Simulation summary

At the r2SCAN meta-GGA level, BaPt2Au [R-3m] shows a bare plasma frequency ωpl of 6.17 eV, a Fermi velocity vF (rms) of 9.32 ×10⁵ m/s, a ρλ of 12.3 ×10⁻¹⁶ Ω m², a minimum plasma energy ħω_p of 2.19 eV, a largest principal plasma frequency of 7.40 eV and a resistivity scaling figure of merit ρλ for the best axis of 8.66 ×10⁻¹⁶ Ω m².
According to r2SCAN meta-GGA, orthorhombic LaRe₄GeSi [Amm2] has a bare plasma frequency ωpl of 3.02 eV, a Fermi velocity vF (rms) of 3.60 ×10⁵ m/s, a ρλ of 21.0 ×10⁻¹⁶ Ω m², a minimum plasma energy ħω_p of 1.74 eV, a largest principal plasma frequency of 3.80 eV and a resistivity scaling figure of merit ρλ for the best axis of 13.6 ×10⁻¹⁶ Ω m².
At the r2SCAN meta-GGA level, hexagonal SrCa₂Ga₆ [P6/mmm] shows a bare plasma frequency ωpl of 3.77 eV, a Fermi velocity vF (rms) of 5.66 ×10⁵ m/s, a ρλ of 21.1 ×10⁻¹⁶ Ω m², a minimum plasma energy ħω_p of 3.23 eV, a largest principal plasma frequency of 4.02 eV and a resistivity scaling figure of merit ρλ for the best axis of 19.1 ×10⁻¹⁶ Ω m².
At the r2SCAN meta-GGA level, tetragonal SrRh₂SiAs [I4mm] shows a bare plasma frequency ωpl of 3.40 eV, a Fermi velocity vF (rms) of 3.88 ×10⁵ m/s, a ρλ of 17.7 ×10⁻¹⁶ Ω m², a minimum plasma energy ħω_p of 3.33 eV, a largest principal plasma frequency of 3.52 eV and a resistivity scaling figure of merit ρλ for the best axis of 17.1 ×10⁻¹⁶ Ω m².
According to r2SCAN meta-GGA, orthorhombic MgZn₁₄Ga [Amm2] has a bare plasma frequency ωpl of 7.44 eV, a Fermi velocity vF (rms) of 12.0 ×10⁵ m/s, a ρλ of 11.5 ×10⁻¹⁶ Ω m², a minimum plasma energy ħω_p of 6.58 eV, a largest principal plasma frequency of 8.48 eV and a resistivity scaling figure of merit ρλ for the best axis of 9.68 ×10⁻¹⁶ Ω m².
According to r2SCAN meta-GGA, rhombohedral YNb₂Ni₉ [R3̄m] has a bare plasma frequency ωpl of 2.69 eV, a Fermi velocity vF (rms) of 1.93 ×10⁵ m/s, a ρλ of 14.7 ×10⁻¹⁶ Ω m² and a spin polarization P of the electric current of 2 %.
According to r2SCAN meta-GGA, tetragonal Sc₄Ni₃Ga₁₆ [P4/mmm] has a bare plasma frequency ωpl of 3.48 eV, a Fermi velocity vF (rms) of 5.05 ×10⁵ m/s, a ρλ of 22.6 ×10⁻¹⁶ Ω m², a minimum plasma energy ħω_p of 2.47 eV, a largest principal plasma frequency of 3.89 eV and a resistivity scaling figure of merit ρλ for the best axis of 18.5 ×10⁻¹⁶ Ω m².
According to r2SCAN meta-GGA, tetragonal Hf₂TiNi₉ [P4/mmm] has a bare plasma frequency ωpl of 2.12 eV, a Fermi velocity vF (rms) of 3.56 ×10⁵ m/s, a ρλ of 51.1 ×10⁻¹⁶ Ω m², a minimum plasma energy ħω_p of 1.59 eV, a largest principal plasma frequency of 2.34 eV and a resistivity scaling figure of merit ρλ for the best axis of 44.5 ×10⁻¹⁶ Ω m².